Simulation summary

DFT (r2SCAN) run on Rh3Zn2Ga (Cmmm) finished: volume per atom = 13.3 Å³ per atom
DFT (r2SCAN) run on LaMgCuSi2 (I-4m2) finished: 3p orbital population per Si atom (occupied states) = 3.4, occupied Si 3p band centre relative to E_F = -3.15 eV
DFT (r2SCAN) run on intermetallic Ca3Pd3Ga2 (Cmcm) finished: ε″ (interband, 0.5 eV) = 80, ε″ (interband, 0.75 eV) = 61, ε″ (interband, 1 eV) = 41, ε″ (interband, 1.25 eV) = 28, ε″ (interband, 1.5 eV) = 22, ε″ (interband, 2 eV) = 12
r2SCAN shifted to the HSE06 gap+SOC run on BiTeCl (bismuth tellurochloride) (P63mc) finished: n(0) = 3.26, ε_∞ = 10.6, 589 nm refractive index = 3.54, Δn (long-wavelength limit) = 0.626, Δn at 589 nm = 0.541, absorption threshold for vertical transitions at α = 1 μm⁻¹ = 0.97 eV
DFT (r2SCAN) run on scandium cobalt sulfide (Sc7Co2S2) (Imm2) finished: product of resistivity and electron mean free path along the least favourable axis = 86.0 ×10⁻¹⁶ Ω m²
DFT (r2SCAN) run on barium cobalt ruthenium phosphide (BaCoRuP2) (I-4m2) finished: intensity reflection coefficient at 450 nm = 37 %, intensity reflection coefficient at 550 nm = 41 %, intensity reflection coefficient at 633 nm = 44 %, intensity reflection coefficient at 650 nm = 46 %
DFT (r2SCAN) run on sodium lead rhodium oxide (Na2PbRh2O6) (C2/m) finished: hull distance = 31 meV atom⁻¹, cohesion energy = 4.26 eV per atom, density = 6.56 g/cm^3, spin-orbit-corrected formation energy per atom = -1.245 eV per atom
DFT (r2SCAN) run on HfNbIn2 (P4/mmm) finished: mean imaginary dielectric constant ε₂ due to interband transitions at wavelengths of 800 to 2500 nm = 33
DFT (r2SCAN) run on MgIr6Al5 (Immm) finished: mean Bader charge on magnesium atoms = 1.63 e, mean Bader charge on iridium atoms = -2.16 e, mean Bader charge on aluminum atoms = 2.27 e
DFT (r2SCAN) run on intermetallic La4Pb3 (I-43d) finished: modulus of elasticity in shear = 26.9 GPa, E-modulus = 67.6 GPa, Poisson's ratio = 0.26, density = 7.98 g/cm^3, bulk modulus of elasticity = 46.5 GPa, universal anisotropy index A^U = 0.26
DFT (r2SCAN) run on intermetallic LiRhPtGa (F-43m) finished: volume per atom = 13.0 Å³ per atom
DFT (r2SCAN) run on BiGaSbO6 (P-31c) finished: 4p orbital population per Ga atom (occupied states) = 0.7, occupied Ga 4p band centre relative to E_F = -4.34 eV, 5s orbital population per Sb atom (occupied states) = 0.7, occupied Sb 5s band centre relative to E_F = -8.45 eV, 5p orbital population per Sb atom (occupied states) = 1.0, occupied Sb 5p band centre relative to E_F = -5.09 eV
DFT (r2SCAN) run on MgRh3Al2 (P4/mmm) finished: plasma frequency ω_p = 5.19 eV, r.m.s. Fermi speed = 8.16 ×10⁵ m/s, product of resistivity and mean free path = 16.3 ×10⁻¹⁶ Ω m², plasma frequency along the direction where it is lowest = 4.62 eV, highest plasma frequency ω_p in any direction = 5.46 eV, ρ × λ (best axis) = 14.7 ×10⁻¹⁶ Ω m²
DFT (r2SCAN) run on RhPdPt (P3m1) finished: ε″ (interband, 3 eV) = 13, ε″ (interband, 5 eV) = 4.2
hybrid DFT (HSE06) run on K3AsSe4 (Pnma) finished: computed minimum direct band gap = 2.23 eV, computed band gap with SOC = 2.22 eV
DFT (r2SCAN) run on CaLaAgGe (F-43m) finished: L* value = 77, a* = -3, CIE b* = -10, C* = 11
DFT (r2SCAN) run on sodium silver fluoride (NaAg4F5) (I4/m) finished: mean Bader charge on sodium atoms = 0.90 e, mean Bader charge on silver atoms = 0.72 e, mean Bader charge on fluorine atoms = -0.76 e
DFT (r2SCAN) run on CaNiAl (Pnma) finished: ε″ (interband, 0.5 eV) = 72, ε″ (interband, 0.75 eV) = 48, ε″ (interband, 1 eV) = 34, ε″ (interband, 1.25 eV) = 27, ε″ (interband, 1.5 eV) = 22, ε″ (interband, 2 eV) = 16
DFT (r2SCAN) run on cerium zinc aluminum sulfide (Ce3ZnAlS7) (P63) finished: 5d orbital population per Ce atom (occupied states) = 1.7, 4f orbital population per Ce atom (occupied states) = 1.2, normalized first moment of the occupied Ce 4f projected density of states about the VBM = -0.26 eV, 3d orbital population per Zn atom (occupied states) = 9.9, normalized first moment of the occupied Zn 3d projected density of states about the VBM = -7.90 eV, 3p orbital population per Al atom (occupied states) = 1.6
DFT (r2SCAN) run on intermetallic CuAg4Au4 (I4/mmm) finished: mean imaginary dielectric constant ε₂ due to interband transitions at wavelengths of 800 to 2500 nm = 19
r2SCAN+U run on magnesium manganese titanium oxide (MgMn3TiO8) (C2/m) finished: volume per atom = 11.7 Å³ per atom
r2SCAN+rVV10 run on Sr2CuAu3Sb4 (P-4m2) finished: L* value = 74, a* = -1, CIE b* = -2, C* = 2
r2SCAN+rVV10 run on praseodymium gold antimonide (PrAuSb2) (P4/nmm) finished: ε″ (interband, 3 eV) = 17, ε″ (interband, 5 eV) = 6.9
r2SCAN+rVV10 run on Rb2KAuO2 (Pnnm) finished: ΔH_f = -1.12 eV per atom
DFT (r2SCAN) run on Gd2SiO4Te (Pbcm) finished: Si-site V_zz = 2.34 ×10²¹ V/m², asymmetry parameter of the electric field gradient at Si = 0.15, Te-site V_zz = 6.59 ×10²¹ V/m², asymmetry parameter of the electric field gradient at Te = 0.20
DFT (r2SCAN) run on intermetallic LaAg2Ga2 (P4/nmm) finished: plasma frequency ω_p = 4.97 eV, r.m.s. Fermi speed = 5.77 ×10⁵ m/s, product of resistivity and mean free path = 12.5 ×10⁻¹⁶ Ω m², plasma frequency along the direction where it is lowest = 4.34 eV, highest plasma frequency ω_p in any direction = 5.26 eV, ρ × λ (best axis) = 11.0 ×10⁻¹⁶ Ω m²
DFT (r2SCAN) run on intermetallic Au2PdAl (Fmmm) finished: K_0 = 151 GPa
r2SCAN+U run on NpCm2O6 (P-3m1) finished: computed band gap with SOC = 0.00 eV
r2SCAN+U run on magnesium manganese niobium oxide (MgMn6Nb4O18) (P3) finished: average electron effective mass = 8.20 m₀
r2SCAN+rVV10 run on RbCuHfTe2Se (Cmcm) finished: Cu quadrupolar coupling constant C_Q (absolute value) = 10.4 MHz, highest-frequency Cu NQR line = 5.44 MHz, Hf-site V_zz = -7.04 ×10²¹ V/m², asymmetry parameter of the electric field gradient at Hf = 0.45, Hf quadrupolar coupling constant C_Q (absolute value) = 574 MHz, highest-frequency Hf NQR line = 120 MHz
hybrid DFT (HSE06) run on barium terbium manganese oxide (BaTbMn2O5) (P4/nmm) (remark: 4f levels left out) finished: computed energy band gap = 0.83 eV
DFT (r2SCAN) run on LiBa2Fe2N3 (C2/c) finished: modulus of elasticity in shear = 31.5 GPa, E-modulus = 82.1 GPa, Poisson's ratio = 0.30, density = 5.27 g/cm^3, bulk modulus of elasticity = 68.1 GPa, universal anisotropy index A^U = 0.86